DFT results

optB88-vdW//rev-vdW-DF2 run on CH3N(CH)CH adsorbed on Al/Rh-terminated RhAl(110) (remark: the same calculation in rev-vdW-DF2 missed its lab check) finished: formation energy w.r.t. CH₄(g) + NH₃(g) + H₂(g) = 3.85 eV
PBEsol on r2SCAN geometries run on N3 Ta4 (I4/mmm), vacancy-assisted Al migration, atomically ordered alloy, impurity substituting for tantalum and paired with a vacant tantalum site (remark: not checked against measurements) finished: Eb(solute–vacancy), with Eb > 0 for attraction = 0.12 eV
HISS run on monoclinic HfO2 (P21/c), interstitial F next to interstitial H, net spin 0 μB at charge 0 and 1 μB at charge -1 (remark: one charge is never the lowest (negative U); from an extrapolated curve; such values missed their lab check) finished: relaxation energy in charge state -1, from the equilibrium geometry of charge state 0 = 1.01 eV, S (q = -1, from the q = 0 geometry) = 28
DD-PBE0 run on interstitial O₂ molecule in InGaZnO₄ (amorphous, 270 K/ps cooling), void-adjacent site where it sits as triplet O₂ in charge state 0, neither O bonded to a metal (remark: a learned potential made the glass; not checked against measurements, and a related check on crystals missed; one site in one model) finished: (0/2-) thermodynamic transition level below the conduction band edge = 1.05 eV, (0/-) thermodynamic transition level below the conduction band edge = 1.42 eV, (-/2-) thermodynamic transition level below the conduction band edge = 0.67 eV
DFT (r2SCAN) run on Cu (Fm3̄m), substitutional Ir on the Cu site at the maximum of the generalized stacking fault energy (GSFE) curve for 1/6[112̄] slip on the (111) plane finished: QTAIM charge of Ir in the site adjacent to the fault plane = -0.67 e, nearest-neighbour distance of Ir at the site closest to the fault plane = 2.513 Å, QTAIM charge of Ir at a site remote from the fault = -0.68 e, dNN(Ir) far from the fault = 2.558 Å, relaxation volume far from the fault = 3.7 Å³
ωB97M(2)//PBE0-D3(BJ) run on the gas-phase reaction Si2H6 + NH3 → SiH3(NH2) + SiH4 (remark: not checked against measurements; the barrier from the reactants' complex may be much higher) finished: single-step enthalpy barrier at 298 K from separated reactants = 163.5 kJ/mol
PBE0-D3(BJ) run on gaseous Mn(MeCp)2 (remark: a ground state's spin is unsure) finished: d_min(Mn-C), central atom to ligand = 2.069 Å, largest Mn-C separation between central Mn and a ligand C = 2.167 Å, intrinsic atomic orbital charge on the central Mn = 0.84 e, q_Bader(Mn), central atom = 0.93 e
DFT (r2SCAN) run on amorphous In-Ga-Zn oxide (In:Ga:Zn = 5:1:6), O atom (bonded to 4 In; 2.54 Å from the defect) at interstitial H (charge -1; as H on metal; nearest metals In at 1.9 Å, In at 1.9 Å, In at 2.8 Å, Zn at 3.0 Å and Zn at 3.2 Å) (remark: not checked against measurements; a learned potential made the glass; usually not the lowest form at this charge; without the cell's charged background, about 0.2 eV higher per unit of positive charge; with the core hole its sign may differ) finished: O 1s binding energy shift without final-state effects, relative to the O average in the defect-free film = 0.56 eV, initial-state contribution to the O 1s binding energy shift, referenced to the same atom with no defect present = 0.27 eV
DFT (r2SCAN) run on beta-Ga₂O₃ (C2/m), Ga vacancy defect (Vac_Ga), gallium site having 4 oxygen neighbours, mean distance 1.84 Å, excess of spin-up over spin-down worth 1 μB at charge -2 and 0 μB at charge -3, charge -3 relaxed to a metastable form (remark: one charge is never the lowest (negative U); such energies were too low in their lab check) finished: vertical PL energy, conduction band electron captured by the defect at q = -2 = 0.38 eV, vertical excitation energy from the defect level to the CBM, initial charge state -3 = 2.36 eV
optB88-vdW//r2SCAN+rVV10 run on bare Mo(110), reaction MoCl5 → MoCl5* (between the inhibitors) at a full inhibitor layer of butanethiol (bound by BuSH → C4H9S* + ½ H2; 5.9 per nm²), less one molecule per cell,, 1.54 nm² cell (remark: not checked against measurements; the adsorbed precursor is ionized, so this holds only at about one per cell; the inhibitors move aside, over an unknown barrier; the top may be a constrained point on the way into the layer) finished: transition-state energy relative to the adsorbed state = 0.57 eV
a collision-limit estimate on r2SCAN-D4//PBE0-D3(BJ) run on gas-phase reaction PMe2(iBu) → PMe2 + iBu (remark: not checked against measurements) finished: upper-bound log10 k(p→∞) at 200 °C, with k in s⁻¹ = -9.7, upper-bound log10 k(p→∞) at 300 °C, with k in s⁻¹ = -4.5, upper-bound log10 k(p→∞) at 400 °C, with k in s⁻¹ = -0.8
r2SCAN+rVV10 run on amorphous SiO₂ surface with 4.1 OH nm⁻², etch step (*O)SiF3 + H2O(g) → *OH + SiF3(OH)(g) (H2O breaking the last Si-O back bond; once the site has reacted with 2 HF), reactant-state bonds at one Si centre: r(Si–F) = 1.56/1.57/1.57 Å, r(Si–O) = 1.60 Å, cell area = 1.45 nm² (remark: not checked against measurements; one patch of a glass that a learned potential made; one site of one small amorphous model; the surface is metastable, as it has a lower form) finished: adsorption energy before reaction (negative if bound) = -0.59 eV, net reaction energy including product desorption, relative to the separated reactants = 0.36 eV, best-site net reaction energy including product desorption, relative to the separated reactants = 0.15 eV, energy of the adsorbed products relative to the separated reactants, before desorption = -0.42 eV